{"formula": "Ac2GeCl2", "sg": "P-3m1", "xc": "r2SCAN with spin–orbit coupling", "valence-band spin splitting [meV]": 0.00, "coefficient α of the SOC-induced valence-band spin splitting [eV Å]": 0.00, "CB spin splitting [meV]": 0.00, "conduction-band spin-splitting constant α [eV Å]": 0.00}
{"formula": "ZnK₂Rb₂As₂", "sg": "R-3m", "xc": "r2SCAN+rVV10", "Rb-site V_zz [×10²¹ V/m²]": 6.80, "Rb quadrupolar asymmetry parameter η_Q": 0.00, "absolute value of the nuclear quadrupole coupling constant of rubidium [MHz]": 21.9, "highest Rb NQR frequency [MHz]": 11.0, "K-site V_zz [×10²¹ V/m²]": 0.06, "K quadrupolar asymmetry parameter η_Q": 0.00}
{"formula": "Rb₂Sb₄O₁₁", "sg": "C2/m", "xc": "r2SCAN", "m_h* along b [m₀]": 9.3, "hole effective mass at 19° from the c* axis [m₀]": 12, "effective mass of holes at 19° to the a-axis [m₀]": 42}
{"formula": "CoC₂O₄·2H₂O", "sg": "C2/c", "xc": "r2SCAN+U+rVV10", "Co 3d electron count per atom (filled states)": 7.2, "occupied Co 3d band center relative to the valence band maximum [eV]": -2.14, "H 1s electron count per atom (filled states)": 0.4, "occupied H 1s band center relative to the valence band maximum [eV]": -7.72, "C 2p electron count per atom (filled states)": 1.9, "occupied C 2p band center relative to the valence band maximum [eV]": -7.07}
{"formula": "Ni₂HfSi₂", "sg": "I4/mmm", "xc": "r2SCAN", "V/N [A^3/atom]": 13.3}
{"formula": "Cr₂GaCoO₆", "sg": "R3", "xc": "r2SCAN+U", "ΔE_f [eV per atom]": -2.00}
{"formula": "PaCsSe₂Cl", "sg": "P2₁/m", "xc": "r2SCAN+rVV10 shifted to the HSE06 gap", "long-wavelength refractive index": 2.02, "high-frequency dielectric constant ε_∞": 4.10, "n(589 nm)": 2.12, "birefringence Δn at long wavelengths": 0.215, "birefringence at 589 nm": 0.267, "energy at which direct absorption first reaches 1 per micrometre [eV]": 2.43}
{"formula": "Al₅Co₂Zr", "sg": "I4/mmm", "xc": "r2SCAN", "Curie temperature [K]": 28, "MFA critical temperature T_c [K]": 31, "paramagnetic Curie–Weiss temperature [K]": 31, "magnon bandwidth [meV]": 88}
{"formula": "Sn₂AlBa₃", "sg": "Pnma", "xc": "r2SCAN", "mean Bader atomic volume of barium [Å^3]": 33.9, "mean Bader atomic volume of aluminum [Å^3]": 27.7, "mean Bader atomic volume of tin [Å^3]": 53.8}
{"formula": "In2Sn2Bi", "sg": "P-3m1", "xc": "r2SCAN+rVV10", "ΔE_f [eV per atom]": 0.12}
{"formula": "SnTaTe2", "sg": "P63/mmc", "xc": "r2SCAN+rVV10", "V/N [A^3/atom]": 28.0}
{"formula": "Rh₂GaSe₄", "sg": "Fd-3m", "xc": "r2SCAN", "remark": "metallic, and in good metals electrons carry most of the heat", "B/G ratio": 2.90, "P-wave velocity V_P [km/s]": 4.18, "transverse acoustic velocity [km/s]": 2.03, "mean sound velocity v_m [km/s]": 2.28, "θ_D [K]": 245, "amorphous limit of the lattice thermal conductivity [W/(m K)]": 0.60}
{"formula": "Au4Zn3", "sg": "R-3", "xc": "r2SCAN", "DOS at the Fermi level [per eV per atom]": 0.24}
{"formula": "GaCs₃Se₃", "sg": "P2₁/c", "xc": "r2SCAN+rVV10", "effective mass of electrons [m₀]": 0.33}
{"formula": "CuBa₂O₄", "sg": "I4/mmm", "xc": "r2SCAN", "avg. Bader charge (Ba) [e]": 1.55, "avg. Bader charge (Cu) [e]": 1.39, "avg. Bader charge (O) [e]": -1.12}
{"formula": "Mn₃O₅F", "sg": "P-1", "xc": "r2SCAN+U", "ΔE_f [eV per atom]": -1.99}
{"formula": "Li3YSe3", "sg": "R-3", "xc": "r2SCAN", "Y 4d electron count per atom (filled states)": 1.8, "Se 4p electron count per atom (filled states)": 5.1, "occupied Se 4p band center relative to the valence band maximum [eV]": -1.58}
{"formula": "Mn2PdO6", "sg": "C2/m", "xc": "r2SCAN+U+rVV10 shifted to the HSE06 gap", "long-wavelength refractive index": 2.60, "high-frequency dielectric constant ε_∞": 6.78, "n(589 nm)": 2.78, "birefringence Δn at long wavelengths": 0.599, "birefringence at 589 nm": 0.693, "V_d": 12}
{"formula": "Ag2HgSnSe3S", "sg": "Cm", "xc": "r2SCAN+rVV10", "energy separation ΔE to the next valence band [eV]": 0.00}
{"formula": "WBi₁₄O₂₄", "sg": "P1", "xc": "r2SCAN shifted to the HSE06 gap", "energy at which direct absorption first reaches 1 per micrometre [eV]": 3.98, "calculated offset of the absorption onset above the band gap [eV]": 0.18, "energy at which direct absorption first reaches 10 per micrometre [eV]": 4.21, "direct-transition absorption coefficient α(589 nm) [per μm]": 0.00, "ideal solar conversion efficiency of a 0.5 micron thick PV cell without phonon-assisted absorption [%]": 0.1}
{"formula": "RhBiGeO₆", "sg": "P-31c", "xc": "r2SCAN", "nearest-neighbour Ge–O distance [Å]": 1.89, "nearest-neighbour Rh–O distance [Å]": 1.95, "nearest-neighbour Bi–O distance [Å]": 2.34}
{"formula": "Zn₂Pt₃Sc₃", "sg": "P6₃/mcm", "xc": "r2SCAN", "C_abs/V of a small sphere in water (400–700 nm) [μm²/μm³]": 20, "C_abs/V of a small sphere in water (700–1350 nm) [μm²/μm³]": 3.7}
{"formula": "Sr3Al2Si2", "sg": "Immm", "xc": "r2SCAN", "worst-axis resistivity scaling figure of merit ρ_0 × λ [×10⁻¹⁶ Ω m²]": 436}
{"formula": "Na₂SO₄·8H₂O", "sg": "P-1", "xc": "r2SCAN+rVV10", "effective mass of electrons at an angle of 13° to [10−1] [m₀]": 0.51, "effective mass of electrons at an angle of 23° to [01−1] [m₀]": 0.53, "effective mass of electrons at an angle of 17° to [111] [m₀]": 0.54}